formula; space group; system; functional; remark; result
orthorhombic Y2HfCu4Ge4(011) surface; Immm, No. 71; -; r2SCAN; on (011), N next to Y, H to Ge and Y; "dissociation barrier of adsorbed NH3 (r2SCAN) 1.08 eV; r2SCAN energy of NH3 fragments coadsorbed on neighboring sites -0.86 eV; r2SCAN transition-state energy for NH3 dissociation -0.013 eV"
orthorhombic CaCu6Ga6(010) surface; Immm, No. 71; -; r2SCAN; on the Ga side of (010), N next to Ga, H to Cu; "dissociation barrier of adsorbed NH3 (r2SCAN) 1.42 eV; r2SCAN E_act for surface dissociation of NH3 (gas-phase initial state) 0.61 eV; r2SCAN energy of NH3 fragments coadsorbed on neighboring sites -0.32 eV; r2SCAN transition-state energy for NH3 dissociation 0.609 eV"
orthorhombic CoNi2(110) surface; Immm, No. 71; -; r2SCAN; on (110), N next to Co and Ni, H to Ni; "dissociation barrier of adsorbed NH3 (r2SCAN) 1.23 eV; r2SCAN E_act for surface dissociation of NH3 (gas-phase initial state) 0.37 eV; r2SCAN transition-state energy for NH3 dissociation 0.367 eV"
monoclinic La6P5(131) surface; C2/m, No. 12; -; r2SCAN; on (131), N next to La, H to La and P; "dissociation barrier of adsorbed NH3 (r2SCAN) 0.85 eV; r2SCAN E_act for surface dissociation of NH3 (gas-phase initial state) 0.08 eV; r2SCAN transition-state energy for NH3 dissociation 0.081 eV"
tetragonal TiTa2Nb2(110) surface; I4/mmm, No. 139; -; r2SCAN; on (110), next to Nb and Ti; "dissociation barrier of adsorbed NH3 (r2SCAN) 0.52 eV; r2SCAN transition-state energy for NH3 dissociation -0.594 eV"
cubic TiCoBi(110) surface; F-43m, No. 216; -; r2SCAN; on (110), N next to Co and Ti, H to Co; "dissociation barrier of adsorbed NH3 (r2SCAN) 0.31 eV; r2SCAN transition-state energy for NH3 dissociation -0.853 eV"
orthorhombic NaBa3O(011) surface; Amm2, No. 38; -; r2SCAN; on the Ba side of (011), N next to Ba, H to Ba and O; "dissociation barrier of adsorbed NH3 (r2SCAN) 0.51 eV; r2SCAN transition-state energy for NH3 dissociation -0.034 eV"
orthorhombic Y4GeTe3(201) surface; Cmmm, No. 65; -; r2SCAN; on (201), N next to Y, H to Ge and Y; "dissociation barrier of adsorbed NH3 (r2SCAN) 1.12 eV; r2SCAN E_act for surface dissociation of NH3 (gas-phase initial state) 0.09 eV; r2SCAN transition-state energy for NH3 dissociation 0.091 eV"
monoclinic TaNb5C6(131) surface; C2/m, No. 12; -; r2SCAN; on (131), N next to Ta, H to C and Ta; "dissociation barrier of adsorbed NH3 (r2SCAN) 1.20 eV; r2SCAN E_act for surface dissociation of NH3 (gas-phase initial state) 0.29 eV; r2SCAN transition-state energy for NH3 dissociation 0.287 eV"
tetragonal PbLaO(102) surface; P4/nmm, No. 129; -; r2SCAN; on (102), N next to La, H to La and O; "dissociation barrier of adsorbed NH3 (r2SCAN) 0.89 eV; r2SCAN E_act for surface dissociation of NH3 (gas-phase initial state) 0.04 eV; r2SCAN transition-state energy for NH3 dissociation 0.041 eV"
Ti2NbAl; Cmcm; (001) surface; r2SCAN; on (001), next to Nb and Ti; "dissociation barrier of adsorbed NH3 (r2SCAN) 0.44 eV; r2SCAN transition-state energy for NH3 dissociation -0.62 eV"
ScTiO; P4/nmm; (110) surface; r2SCAN; on (110), N next to Sc, H to Sc and Ti; "dissociation barrier of adsorbed NH3 (r2SCAN) 0.62 eV; r2SCAN transition-state energy for NH3 dissociation -0.419 eV"